Computed values

At the r²SCAN level, disodium rhodizonate (NaC<sub>3</sub>O<sub>3</sub>) shows a bulk over shear modulus of 2.78, a longitudinal sound speed of 4.39 km/s, a transverse sound speed of 2.17 km/s, a mean sound speed of 2.43 km/s, a Debye temperature of 322 K and a minimum lattice thermal conductivity of 0.96 W/(m K).
According to r²SCAN, Mn<sub>6</sub>ZnGeN<sub>2</sub> (P4/mmm) (remark: metallic, and in good metals electrons carry most of the heat) has a bulk over shear modulus of 1.70, a longitudinal sound speed of 5.47 km/s, a transverse sound speed of 3.14 km/s, a mean sound speed of 3.49 km/s, a Debye temperature of 446 K and a minimum lattice thermal conductivity of 1.2 W/(m K).